Simulation summary

Crystal & Symmetry & Case & Method & Remark & Result \\
\hline
In4Cu & C2/m, #12 & Vac(Cu)⁰ center, 30-atom supercell, In-rich conditions & PET-OMAD-S (machine-learned potential) & - & formation energy E_f 0.38 eV \\
AgSr4 & I4/m, #87 & (001)-oriented surface, t_film = 4.0 Å & PBEsol & doubtful & density of electronic states g(E) within roughly 0.2 eV on either side of the Fermi level 0.868 states/eV per atom \\
AlZnHf4N2 & P-6m2, #187 & (11-20)-oriented surface, t_film = 8.0 Å & MS0 & - & density of electronic states g(E) within roughly 0.2 eV on either side of the Fermi level 0.559 states/eV per atom \\
Bi2NiTi6 & P31m, #157 & O(i)⁰ center, 27 atoms/cell & PBEsol & - & density of electronic states g(E) within roughly 0.4 eV on either side of the Fermi level 0.920 states/eV per atom \\